Relaxed structures from a DFT study of Zr substituting for Al at the (101)[010] symmetric tilt grain boundary in θ-CuAl2

They can include metastable forms and reference structures, such as a clean host or a free molecule. Learned potentials proposed many of the starting structures, and made any amorphous part.

A periodic cell (Al111Cu56Zr), relaxed in r2SCAN with the first 28 atoms held:
168
Lattice="9.0021 -3.8423 0 6.0014 7.6847 0 0 0 26.5595" pbc="T T T"
Cu 6.043 -1.487 0
Al 4.078 0.1 0
Al 10.079 0.101 0
Al 1.006 0.968 0
Al 7.007 0.969 0
Cu 3.042 2.355 0
Cu 9.043 2.356 0
Al 7.079 3.943 0
Al 13.08 3.943 0
Al 4.006 4.811 0
Al 10.007 4.811 0
Cu 6.042 6.198 0
Al 8.067 -1.391 1.569
Al 5.066 2.451 1.569
Al 11.068 2.452 1.569
Al 8.067 6.294 1.569
Cu 8.968 -3.787 1.955
Cu 5.968 0.055 1.955
Cu 11.969 0.055 1.955
Cu 8.968 3.897 1.955
Cu 8.968 -3.787 24.604
Cu 5.968 0.055 24.604
Cu 11.969 0.055 24.604
Cu 8.968 3.897 24.604
Al 8.067 -1.391 24.991
Al 5.066 2.451 24.991
Al 11.068 2.452 24.991
Al 8.067 6.294 24.991
Al 2.11 1.579 2.354
Al 8.103 1.584 2.361
Al 5.112 5.422 2.363
Al 11.109 5.427 2.359
Al 3.971 0.071 3.501
Al 9.97 0.072 3.497
Al 6.969 3.91 3.501
Al 12.968 3.917 3.491
Cu 9.012 -2.262 3.802
Cu 6.009 1.571 3.815
Cu 12.009 1.575 3.806
Cu 9.008 5.418 3.805
Al 6.972 -0.766 4.18
Al 3.961 3.061 4.171
Al 9.963 3.071 4.169
Al 6.969 6.915 4.16
Al 2.062 1.566 5.345
Al 8.07 1.554 5.387
Al 5.055 5.4 5.355
Al 11.067 5.415 5.355
Cu 3.02 -0.788 5.689
Cu 9.02 -0.769 5.688
Cu 6.019 3.042 5.69
Cu 12.019 3.066 5.68
Al 8.038 -3.093 6.009
Al 11.076 0.711 6.03
Al 8.07 4.545 6.031
Al 5.114 0.67 6.055
Al 3.991 3.031 7.238
Al 9.991 3.061 7.216
Al 6.945 6.894 7.162
Al 7.089 -0.764 7.403
Cu 3.041 0.722 7.549
Cu 9.071 0.713 7.606
Cu 6.026 4.54 7.551
Cu 12.008 4.578 7.558
Al 10.005 -1.642 7.848
Al 3.996 -1.629 7.907
Al 7.016 2.192 7.903
Al 12.981 2.214 7.866
Al 8.043 -3.148 8.991
Al 5.112 0.696 9.073
Al 11.128 0.749 9.075
Al 8.06 4.559 9.076
Cu 9.079 2.242 9.438
Cu 5.996 6.042 9.44
Cu 6.064 -1.626 9.499
Cu 2.979 2.204 9.492
Al 2.048 -0.24 9.595
Al 5.105 3.721 9.739
Al 11.027 3.793 9.774
Zr 8.874 -0.716 10.408
Al 3.974 -1.568 10.933
Al 7.17 2.025 10.893
Al 12.927 2.251 10.888
Cu 8.951 -3.794 11.213
Cu 8.983 3.875 11.331
Cu 6.108 -0.107 11.36
Cu 3.009 3.792 11.361
Al 4.509 1.794 11.55
Al 1.936 1.408 11.631
Al 10.098 1.711 11.639
Al 7.096 5.517 11.678
Al 6.817 -2.515 11.778
Cu 8.966 -2.337 13.247
Al 10.472 -0.411 13.23
Al 4.8 -0.65 13.304
Al 7.834 -0.038 13.282
Cu 11.986 1.602 13.293
Al 14.074 2.9 13.26
Al 7.898 3.099 13.307
Cu 8.967 5.424 13.33
Cu 6.006 1.601 13.405
Al 10.891 3.844 13.374
Al 4.901 3.846 13.498
Al 2.017 -0.058 13.859
Al 6.927 -2.384 14.859
Al 9.923 1.568 14.934
Al 6.904 5.272 14.913
Al 4.02 1.527 14.981
Cu 11.955 -0.012 15.207
Cu 6.083 -0.022 15.266
Cu 14.971 3.845 15.284
Cu 9.013 3.877 15.287
Al 9.921 -1.554 15.632
Al 12.89 2.314 15.628
Al 3.939 -1.53 15.688
Al 6.912 2.31 15.723
Al 8.058 -0.061 16.831
Al 2.025 -0.046 16.806
Al 4.989 3.817 16.797
Al 11.031 3.809 16.812
Cu 6.009 -1.548 17.126
Cu 2.981 2.313 17.122
Cu 8.989 2.307 17.14
Cu 5.977 6.129 17.13
Al 8.036 -3.04 17.491
Al 5.034 0.789 17.494
Al 11.021 0.798 17.467
Al 8.032 4.655 17.506
Al 3.964 -1.555 18.673
Al 9.952 -1.55 18.675
Al 6.945 2.279 18.676
Al 12.942 2.277 18.664
Cu 2.981 0.787 18.998
Cu 8.992 0.788 19.015
Cu 5.981 4.624 19.008
Cu 12 4.623 19.002
Al 3.946 3.123 19.345
Al 6.96 -0.72 19.351
Al 9.956 3.126 19.353
Al 6.944 6.963 19.352
Al 8.032 -3.065 20.537
Al 5.03 0.768 20.527
Al 11.035 0.774 20.53
Al 8.028 4.613 20.533
Cu 2.99 -0.732 20.874
Cu 8.998 -0.729 20.887
Cu 5.99 3.109 20.878
Cu 11.994 3.113 20.877
Al 2.033 1.613 21.206
Al 8.033 1.612 21.211
Al 5.029 5.453 21.205
Al 11.038 5.46 21.206
Al 6.954 -0.742 22.391
Al 3.953 3.098 22.393
Al 9.955 3.104 22.39
Al 6.953 6.943 22.39
Cu 8.996 -2.24 22.76
Cu 5.993 1.602 22.756
Cu 11.995 1.603 22.756
Cu 8.992 5.447 22.758
Al 3.962 0.094 23.067
Al 9.964 0.095 23.073
Al 6.962 3.932 23.069
Al 12.962 3.937 23.07
Al 2.094 1.594 24.197
Al 8.092 1.593 24.2
Al 5.092 5.436 24.196
Al 11.095 5.438 24.2

A periodic cell (Al111Cu56Zr), relaxed in r2SCAN with the first 28 atoms held:
168
Lattice="9.0021 -3.8423 0 6.0014 7.6847 0 0 0 26.5595" pbc="T T T"
Cu 6.043 -1.487 0
Al 4.078 0.1 0
Al 10.079 0.101 0
Al 1.006 0.968 0
Al 7.007 0.969 0
Cu 3.042 2.355 0
Cu 9.043 2.356 0
Al 7.079 3.943 0
Al 13.08 3.943 0
Al 4.006 4.811 0
Al 10.007 4.811 0
Cu 6.042 6.198 0
Al 8.067 -1.391 1.569
Al 5.066 2.451 1.569
Al 11.068 2.452 1.569
Al 8.067 6.294 1.569
Cu 8.968 -3.787 1.955
Cu 5.968 0.055 1.955
Cu 11.969 0.055 1.955
Cu 8.968 3.897 1.955
Cu 8.968 -3.787 24.604
Cu 5.968 0.055 24.604
Cu 11.969 0.055 24.604
Cu 8.968 3.897 24.604
Al 8.067 -1.391 24.991
Al 5.066 2.451 24.991
Al 11.068 2.452 24.991
Al 8.067 6.294 24.991
Al 2.1 1.59 2.359
Al 8.104 1.588 2.365
Al 5.104 5.429 2.369
Al 11.105 5.433 2.366
Al 3.968 0.086 3.496
Al 9.973 0.084 3.496
Al 6.971 3.926 3.502
Al 12.971 3.923 3.506
Cu 9.007 -2.255 3.805
Cu 6.006 1.592 3.808
Cu 12.009 1.59 3.811
Cu 9.006 5.434 3.809
Al 6.96 -0.759 4.168
Al 3.969 3.091 4.171
Al 9.967 3.087 4.169
Al 6.963 6.93 4.173
Al 8.053 1.588 5.345
Al 2.064 1.593 5.354
Al 5.046 5.437 5.371
Al 11.056 5.424 5.361
Cu 3.015 -0.756 5.689
Cu 9.014 -0.763 5.684
Cu 6.013 3.089 5.698
Cu 12.007 3.079 5.701
Al 8.055 -3.104 6.033
Al 5.072 0.738 6.031
Al 11.066 0.733 6.037
Al 8.051 4.594 6.035
Al 6.965 -0.766 7.211
Al 3.975 3.09 7.236
Al 9.958 3.098 7.223
Al 6.979 6.932 7.236
Cu 9.03 0.758 7.538
Cu 3.036 0.739 7.559
Cu 5.996 4.608 7.569
Cu 12.014 4.572 7.579
Al 3.985 -1.604 7.902
Al 10.005 -1.601 7.879
Al 12.918 2.209 7.933
Al 6.979 2.261 7.887
Al 8.07 -3.1 9.077
Al 5.099 0.711 9.097
Al 8.044 4.619 9.079
Al 10.991 0.733 9.218
Cu 3.066 2.217 9.442
Cu 8.995 2.285 9.422
Cu 6.029 -1.626 9.476
Cu 5.983 6.099 9.459
Al 8.072 -0.128 9.667
Al 2.064 -0.1 9.758
Al 5.069 3.749 9.774
Al 11.024 3.727 9.803
Al 9.969 -1.626 10.847
Al 3.939 -1.569 10.926
Al 6.942 2.255 10.89
Al 12.873 2.203 10.952
Cu 6.178 -0.081 11.35
Cu 3.11 3.72 11.333
Cu 9.006 3.826 11.308
Cu 6.053 7.63 11.324
Al 6.91 -2.544 11.711
Al 4.069 1.379 11.685
Al 6.976 5.292 11.695
Zr 9.483 1.02 11.914
Al 10.877 3.645 13.144
Cu 8.971 -2.319 13.255
Al 11.134 -1.087 13.289
Al 5.089 -1.015 13.298
Al 1.922 -0.083 13.304
Cu 6.07 1.418 13.31
Cu 12 1.413 13.301
Al 14.023 2.854 13.287
Al 7.876 3.077 13.308
Al 4.998 3.7 13.279
Cu 9.01 5.383 13.295
Al 7.95 -0.196 13.932
Al 6.864 -2.592 14.887
Al 3.973 1.37 14.913
Al 9.996 1.43 14.869
Al 6.982 5.292 14.885
Cu 5.965 -0.081 15.333
Cu 3.084 3.742 15.274
Cu 9.036 3.828 15.275
Cu 6.03 7.633 15.251
Al 3.9 -1.572 15.676
Al 9.936 -1.608 15.675
Al 6.91 2.248 15.682
Al 12.92 2.223 15.655
Al 2.025 -0.082 16.813
Al 8.04 -0.115 16.813
Al 5.056 3.735 16.827
Al 11.037 3.734 16.807
Cu 5.999 -1.63 17.143
Cu 3.011 2.236 17.145
Cu 9.008 2.239 17.087
Cu 6 6.08 17.116
Al 8.041 -3.107 17.473
Al 5.046 0.734 17.531
Al 11.042 0.733 17.459
Al 8.039 4.596 17.488
Al 3.953 -1.617 18.684
Al 9.965 -1.606 18.668
Al 12.95 2.23 18.654
Al 6.971 2.25 18.665
Cu 3 0.736 19.014
Cu 8.998 0.739 18.983
Cu 5.991 4.59 19.008
Cu 12 4.571 19.012
Al 9.954 3.073 19.332
Al 6.962 6.922 19.336
Al 6.95 -0.765 19.352
Al 3.959 3.079 19.357
Al 8.043 -3.108 20.532
Al 5.043 0.738 20.538
Al 11.038 0.736 20.528
Al 8.048 4.578 20.521
Cu 2.996 -0.764 20.881
Cu 9.001 -0.764 20.863
Cu 6.005 3.081 20.876
Cu 11.998 3.073 20.872
Al 2.044 1.588 21.211
Al 8.048 1.584 21.195
Al 5.043 5.429 21.205
Al 11.043 5.421 21.212
Al 6.957 -0.759 22.387
Al 3.961 3.08 22.395
Al 9.958 3.077 22.393
Al 6.953 6.925 22.393
Cu 8.994 -2.253 22.752
Cu 6.003 1.587 22.754
Cu 12.003 1.583 22.751
Cu 8.997 5.427 22.755
Al 3.963 0.081 23.067
Al 9.963 0.081 23.061
Al 6.961 3.923 23.069
Al 12.963 3.919 23.068
Al 2.097 1.588 24.198
Al 8.101 1.586 24.198
Al 5.099 5.428 24.2
Al 11.103 5.427 24.2

A periodic cell (Al111Cu56Zr), relaxed in r2SCAN with the first 28 atoms held:
168
Lattice="9.0021 -3.8423 0 6.0014 7.6847 0 0 0 26.5595" pbc="T T T"
Cu 6.043 -1.487 0
Al 4.078 0.1 0
Al 10.079 0.101 0
Al 1.006 0.968 0
Al 7.007 0.969 0
Cu 3.042 2.355 0
Cu 9.043 2.356 0
Al 7.079 3.943 0
Al 13.08 3.943 0
Al 4.006 4.811 0
Al 10.007 4.811 0
Cu 6.042 6.198 0
Al 8.067 -1.391 1.569
Al 5.066 2.451 1.569
Al 11.068 2.452 1.569
Al 8.067 6.294 1.569
Cu 8.968 -3.787 1.955
Cu 5.968 0.055 1.955
Cu 11.969 0.055 1.955
Cu 8.968 3.897 1.955
Cu 8.968 -3.787 24.604
Cu 5.968 0.055 24.604
Cu 11.969 0.055 24.604
Cu 8.968 3.897 24.604
Al 8.067 -1.391 24.991
Al 5.066 2.451 24.991
Al 11.068 2.452 24.991
Al 8.067 6.294 24.991
Al 2.107 1.581 2.363
Al 8.111 1.581 2.364
Al 5.106 5.426 2.364
Al 11.112 5.419 2.363
Al 3.973 0.069 3.499
Al 9.972 0.068 3.513
Al 6.973 3.922 3.503
Al 12.97 3.91 3.509
Cu 9.008 -2.266 3.812
Cu 6.005 1.595 3.796
Cu 12.013 1.577 3.817
Cu 9.012 5.412 3.813
Al 6.969 -0.763 4.16
Al 3.959 3.073 4.176
Al 9.964 3.061 4.175
Al 6.969 6.917 4.17
Al 2.065 1.571 5.363
Al 8.053 1.564 5.359
Al 5.058 5.421 5.374
Al 11.055 5.406 5.362
Cu 3.007 -0.78 5.69
Cu 9.023 -0.784 5.709
Cu 6.014 3.078 5.695
Cu 12.015 3.061 5.708
Al 8.082 -3.139 6.042
Al 5.031 0.742 5.989
Al 11.063 0.721 6.046
Al 8.086 4.561 6.053
Al 6.902 -0.802 7.081
Al 3.986 3.082 7.245
Al 9.991 3.067 7.266
Al 7.015 6.91 7.258
Cu 3.043 0.737 7.573
Cu 9.035 0.728 7.588
Cu 6.034 4.595 7.579
Cu 12.025 4.573 7.584
Al 3.978 -1.607 7.911
Al 10.004 -1.648 7.885
Al 12.999 2.232 7.912
Al 6.976 2.322 7.864
Al 8.065 -3.15 9.077
Al 4.955 0.777 9.138
Al 11.102 0.792 9.116
Al 8.073 4.619 9.131
Cu 6.039 -1.611 9.48
Al 7.524 0.322 9.45
Cu 9.019 2.249 9.517
Cu 3.011 2.3 9.477
Cu 6.043 6.095 9.476
Al 1.983 0.043 9.829
Al 5.017 3.817 9.779
Al 11.044 3.764 9.797
Zr 9.453 -1.208 10.753
Al 3.891 -1.548 10.914
Al 12.945 2.265 10.955
Al 6.836 2.398 11.018
Cu 6.08 -0.051 11.361
Cu 9.045 3.816 11.362
Cu 3.049 3.85 11.36
Cu 6.001 7.622 11.361
Al 3.903 1.437 11.721
Al 6.942 5.258 11.733
Al 6.865 -2.525 11.77
Al 9.987 1.502 11.813
Al 10.923 -0.934 13.246
Al 1.899 -0.057 13.237
Cu 8.916 -2.366 13.338
Al 4.986 -0.934 13.293
Al 7.968 -0.057 13.268
Cu 5.958 1.512 13.303
Al 8.005 2.911 13.332
Al 14.026 2.853 13.336
Al 4.922 3.768 13.301
Cu 8.955 5.372 13.309
Cu 11.976 1.523 13.355
Al 10.904 3.769 13.366
Al 3.905 1.404 14.843
Al 6.93 -2.423 14.901
Al 9.909 1.406 14.892
Al 6.932 5.255 14.889
Cu 6.039 -0.018 15.247
Cu 3.006 3.782 15.239
Cu 9.02 3.831 15.284
Cu 6.03 7.659 15.281
Al 3.907 -1.553 15.655
Al 9.902 -1.568 15.67
Al 6.893 2.291 15.688
Al 12.89 2.269 15.68
Al 2.036 -0.068 16.812
Al 8.032 -0.054 16.811
Al 5.017 3.783 16.806
Al 11.033 3.797 16.802
Cu 5.999 -1.552 17.109
Cu 2.999 2.266 17.107
Cu 9.003 2.275 17.118
Cu 5.993 6.117 17.118
Al 8.034 -3.06 17.487
Al 5.036 0.784 17.476
Al 11.035 0.767 17.47
Al 8.035 4.624 17.495
Al 3.954 -1.564 18.66
Al 9.959 -1.568 18.668
Al 6.959 2.274 18.672
Al 12.948 2.27 18.66
Cu 2.991 0.775 19
Cu 8.999 0.776 19.004
Cu 5.988 4.617 19
Cu 11.994 4.624 18.992
Al 6.952 -0.72 19.342
Al 3.951 3.112 19.334
Al 9.95 3.118 19.341
Al 6.95 6.954 19.347
Al 8.031 -3.071 20.527
Al 5.033 0.765 20.527
Al 11.039 0.764 20.528
Al 8.03 4.607 20.53
Cu 2.992 -0.738 20.873
Cu 8.998 -0.735 20.875
Cu 5.991 3.105 20.874
Cu 11.992 3.108 20.866
Al 2.034 1.607 21.205
Al 8.035 1.608 21.204
Al 5.03 5.449 21.2
Al 11.037 5.452 21.201
Al 6.955 -0.744 22.388
Al 3.953 3.096 22.39
Al 9.955 3.097 22.388
Al 6.953 6.94 22.39
Cu 8.992 -2.243 22.754
Cu 5.992 1.599 22.753
Cu 11.995 1.6 22.75
Cu 8.993 5.443 22.755
Al 3.962 0.09 23.064
Al 9.964 0.091 23.068
Al 6.962 3.93 23.066
Al 12.961 3.933 23.063
Al 2.093 1.593 24.196
Al 8.093 1.592 24.196
Al 5.092 5.435 24.195
Al 11.096 5.435 24.197

A periodic cell (Al111Cu56Zr), relaxed in r2SCAN with the first 28 atoms held:
168
Lattice="9.0021 -3.8423 0 6.0014 7.6847 0 0 0 26.5595" pbc="T T T"
Cu 6.043 -1.487 0
Al 4.078 0.1 0
Al 10.079 0.101 0
Al 1.006 0.968 0
Al 7.007 0.969 0
Cu 3.042 2.355 0
Cu 9.043 2.356 0
Al 7.079 3.943 0
Al 13.08 3.943 0
Al 4.006 4.811 0
Al 10.007 4.811 0
Cu 6.042 6.198 0
Al 8.067 -1.391 1.569
Al 5.066 2.451 1.569
Al 11.068 2.452 1.569
Al 8.067 6.294 1.569
Cu 8.968 -3.787 1.955
Cu 5.968 0.055 1.955
Cu 11.969 0.055 1.955
Cu 8.968 3.897 1.955
Cu 8.968 -3.787 24.604
Cu 5.968 0.055 24.604
Cu 11.969 0.055 24.604
Cu 8.968 3.897 24.604
Al 8.067 -1.391 24.991
Al 5.066 2.451 24.991
Al 11.068 2.452 24.991
Al 8.067 6.294 24.991
Al 2.097 1.59 2.37
Al 8.104 1.587 2.369
Al 5.1 5.43 2.368
Al 11.104 5.427 2.371
Al 3.964 0.082 3.508
Al 9.966 0.08 3.517
Al 6.966 3.923 3.502
Al 12.972 3.917 3.511
Cu 9 -2.255 3.821
Cu 6.003 1.585 3.816
Cu 12.003 1.587 3.813
Cu 9.003 5.431 3.814
Al 6.96 -0.759 4.178
Al 3.959 3.082 4.173
Al 9.96 3.081 4.177
Al 6.956 6.923 4.177
Al 2.048 1.595 5.373
Al 8.051 1.583 5.377
Al 5.049 5.427 5.362
Al 11.051 5.43 5.362
Cu 2.998 -0.756 5.704
Cu 9.002 -0.766 5.719
Cu 6.004 3.078 5.696
Cu 12.001 3.073 5.706
Al 8.051 -3.11 6.045
Al 11.049 0.732 6.044
Al 8.052 4.579 6.035
Al 5.051 0.74 6.052
Al 6.958 -0.758 7.248
Al 3.953 3.085 7.241
Al 9.961 3.08 7.236
Al 6.962 6.92 7.236
Cu 9.002 0.729 7.601
Cu 3.003 0.753 7.585
Cu 6.003 4.569 7.572
Cu 12.012 4.585 7.57
Al 3.97 -1.597 7.897
Al 9.954 -1.609 7.935
Al 6.963 2.232 7.918
Al 12.964 2.231 7.917
Al 8.046 -3.135 9.113
Al 5.031 0.749 9.121
Al 11.055 0.752 9.123
Al 8.081 4.574 9.072
Cu 6.01 -1.606 9.456
Cu 9.02 2.24 9.454
Cu 2.984 2.251 9.48
Cu 6.034 6.039 9.451
Al 2.042 -0.095 9.764
Al 8.047 -0.103 9.836
Al 5.077 3.705 9.775
Al 11.068 3.746 9.771
Al 3.913 -1.574 10.924
Al 12.938 2.256 10.92
Al 9.897 -1.62 10.968
Al 6.962 2.203 10.966
Cu 5.993 -0.071 11.31
Cu 3.09 3.79 11.316
Cu 9.084 3.797 11.288
Cu 6.077 7.549 11.302
Al 7.013 -2.478 11.696
Al 3.915 1.392 11.73
Al 10.033 1.449 11.703
Al 7.022 5.168 11.672
Cu 9.077 -2.549 13.282
Al 5.146 -1.09 13.285
Al 11.011 -0.908 13.283
Al 2.025 -0.198 13.302
Zr 8.081 -0.114 13.289
Cu 5.917 1.509 13.286
Cu 12.055 1.49 13.285
Al 8.129 2.832 13.284
Al 4.92 3.71 13.307
Al 11.014 3.718 13.291
Cu 9.047 5.268 13.286
Al 5.184 6.546 13.282
Al 3.914 1.387 14.844
Al 7.013 -2.479 14.878
Al 10.033 1.45 14.86
Al 7.015 5.159 14.895
Cu 5.993 -0.069 15.262
Cu 3.084 3.791 15.257
Cu 9.084 3.798 15.281
Cu 6.074 7.549 15.265
Al 3.916 -1.572 15.644
Al 9.899 -1.622 15.597
Al 6.964 2.206 15.6
Al 12.939 2.26 15.644
Al 8.044 -0.108 16.727
Al 2.044 -0.095 16.797
Al 5.077 3.707 16.784
Al 11.07 3.751 16.793
Cu 6.009 -1.605 17.113
Cu 2.985 2.25 17.089
Cu 9.024 2.241 17.112
Cu 6.035 6.041 17.114
Al 11.055 0.751 17.447
Al 8.042 -3.133 17.454
Al 5.031 0.746 17.454
Al 8.078 4.574 17.494
Al 9.955 -1.611 18.635
Al 6.968 2.233 18.649
Al 12.97 2.235 18.648
Al 3.974 -1.599 18.668
Cu 3.002 0.75 18.979
Cu 9.003 0.729 18.963
Cu 6.002 4.568 18.991
Cu 12.01 4.583 18.994
Al 6.96 -0.759 19.316
Al 3.958 3.081 19.323
Al 9.962 3.083 19.33
Al 6.965 6.919 19.327
Al 8.047 -3.105 20.515
Al 5.049 0.737 20.509
Al 11.046 0.734 20.519
Al 8.05 4.578 20.527
Cu 9.002 -0.765 20.846
Cu 2.999 -0.756 20.86
Cu 6.004 3.079 20.866
Cu 12.003 3.074 20.859
Al 2.044 1.589 21.19
Al 8.048 1.582 21.185
Al 5.049 5.427 21.2
Al 11.048 5.428 21.198
Al 6.96 -0.76 22.381
Al 3.961 3.083 22.388
Al 9.962 3.081 22.384
Al 6.961 6.925 22.384
Cu 8.997 -2.255 22.741
Cu 6 1.584 22.744
Cu 12.003 1.586 22.748
Cu 9.003 5.43 22.747
Al 9.963 0.08 23.049
Al 3.961 0.081 23.056
Al 6.967 3.92 23.061
Al 12.967 3.918 23.056
Al 2.095 1.587 24.193
Al 8.102 1.584 24.194
Al 5.102 5.425 24.194
Al 11.103 5.427 24.194

A periodic cell (Al111Cu56Zr), relaxed in r2SCAN with the first 28 atoms held:
168
Lattice="9.0021 -3.8423 0 6.0014 7.6847 0 0 0 26.5595" pbc="T T T"
Cu 6.043 -1.487 0
Al 4.078 0.1 0
Al 10.079 0.101 0
Al 1.006 0.968 0
Al 7.007 0.969 0
Cu 3.042 2.355 0
Cu 9.043 2.356 0
Al 7.079 3.943 0
Al 13.08 3.943 0
Al 4.006 4.811 0
Al 10.007 4.811 0
Cu 6.042 6.198 0
Al 8.067 -1.391 1.569
Al 5.066 2.451 1.569
Al 11.068 2.452 1.569
Al 8.067 6.294 1.569
Cu 8.968 -3.787 1.955
Cu 5.968 0.055 1.955
Cu 11.969 0.055 1.955
Cu 8.968 3.897 1.955
Cu 8.968 -3.787 24.604
Cu 5.968 0.055 24.604
Cu 11.969 0.055 24.604
Cu 8.968 3.897 24.604
Al 8.067 -1.391 24.991
Al 5.066 2.451 24.991
Al 11.068 2.452 24.991
Al 8.067 6.294 24.991
Al 2.101 1.59 2.362
Al 8.103 1.588 2.36
Al 5.099 5.431 2.36
Al 11.104 5.431 2.36
Al 3.966 0.079 3.487
Al 9.969 0.086 3.499
Al 6.964 3.926 3.489
Al 12.969 3.927 3.5
Cu 9.003 -2.251 3.807
Cu 6.005 1.59 3.8
Cu 12.004 1.592 3.808
Cu 9.001 5.427 3.796
Al 6.96 -0.756 4.165
Al 3.96 3.082 4.165
Al 9.964 3.087 4.164
Al 6.958 6.924 4.168
Al 2.053 1.586 5.338
Al 8.051 1.596 5.348
Al 11.051 5.433 5.344
Al 5.051 5.433 5.351
Cu 3.007 -0.767 5.671
Cu 9.006 -0.754 5.691
Cu 6.008 3.082 5.677
Cu 12.006 3.091 5.689
Al 8.051 -3.097 6.028
Al 5.053 0.738 6.014
Al 11.05 0.752 6.035
Al 8.054 4.582 6.024
Al 6.946 -0.75 7.202
Al 3.969 3.081 7.191
Al 9.96 3.09 7.226
Al 6.968 6.92 7.197
Cu 3.008 0.744 7.532
Cu 9.001 0.763 7.55
Cu 6.013 4.581 7.551
Cu 12.006 4.593 7.558
Al 3.946 -1.607 7.881
Al 9.97 -1.598 7.872
Al 6.951 2.233 7.9
Al 12.989 2.253 7.872
Al 11.078 0.778 9.043
Al 8.036 -3.093 9.086
Al 5.029 0.743 9.085
Al 8.045 4.573 9.089
Cu 5.966 -1.596 9.43
Cu 3.011 2.249 9.412
Cu 6.02 6.094 9.431
Cu 9.014 2.228 9.469
Al 2.046 -0.111 9.709
Al 7.94 -0.048 9.697
Al 5.055 3.752 9.72
Al 11.02 3.755 9.759
Al 9.837 -1.591 10.699
Al 3.875 -1.601 10.915
Al 6.881 2.226 10.914
Al 12.919 2.252 10.863
Cu 3.078 3.811 11.242
Cu 6 -0.085 11.32
Cu 9.006 3.756 11.326
Cu 6.032 7.625 11.306
Al 6.793 -2.571 11.63
Al 9.911 1.33 11.7
Al 3.898 1.355 11.671
Al 6.914 5.212 11.677
Cu 8.673 -2.528 13.272
Al 5.038 -1.065 13.283
Zr 10.818 -1.057 13.294
Al 1.866 -0.153 13.28
Al 7.909 -0.174 13.289
Cu 5.953 1.43 13.282
Cu 11.949 1.495 13.284
Al 14.013 2.753 13.281
Al 7.91 2.921 13.283
Al 4.855 3.689 13.288
Al 10.849 3.697 13.292
Cu 8.927 5.324 13.287
Al 6.802 -2.567 14.935
Al 3.897 1.348 14.894
Al 9.911 1.329 14.875
Al 6.912 5.212 14.891
Cu 6.001 -0.079 15.249
Cu 9.004 3.758 15.243
Cu 3.086 3.825 15.329
Cu 6.037 7.64 15.254
Al 3.874 -1.596 15.65
Al 6.884 2.233 15.651
Al 12.921 2.267 15.698
Al 9.828 -1.573 15.875
Al 2.049 -0.104 16.849
Al 5.061 3.763 16.842
Al 11.021 3.762 16.806
Al 7.937 -0.037 16.875
Cu 5.966 -1.591 17.135
Cu 9.016 2.237 17.102
Cu 3.015 2.259 17.148
Cu 6.024 6.106 17.131
Al 8.036 -3.084 17.48
Al 5.029 0.749 17.479
Al 11.077 0.785 17.524
Al 8.042 4.58 17.478
Al 3.949 -1.598 18.685
Al 9.973 -1.587 18.693
Al 6.956 2.243 18.667
Al 12.992 2.265 18.691
Cu 3.01 0.751 19.026
Cu 9.002 0.77 19.019
Cu 6.012 4.59 19.011
Cu 12.008 4.6 19.008
Al 9.965 3.097 19.343
Al 6.952 -0.745 19.367
Al 3.97 3.091 19.371
Al 6.969 6.931 19.366
Al 8.049 -3.091 20.536
Al 5.053 0.742 20.544
Al 11.05 0.757 20.531
Al 8.052 4.588 20.538
Cu 3.008 -0.76 20.892
Cu 9.008 -0.75 20.875
Cu 6.008 3.088 20.886
Cu 12.007 3.097 20.876
Al 2.049 1.589 21.218
Al 8.045 1.596 21.216
Al 5.046 5.435 21.211
Al 11.052 5.44 21.222
Al 6.965 -0.754 22.398
Al 3.96 3.086 22.395
Al 9.965 3.088 22.399
Al 6.96 6.927 22.388
Cu 9.004 -2.249 22.755
Cu 6.002 1.592 22.761
Cu 12.003 1.594 22.754
Cu 9 5.43 22.766
Al 3.969 0.079 23.077
Al 9.968 0.086 23.069
Al 6.963 3.927 23.074
Al 12.97 3.929 23.065
Al 2.101 1.59 24.202
Al 8.103 1.587 24.2
Al 5.094 5.433 24.202
Al 11.106 5.429 24.202
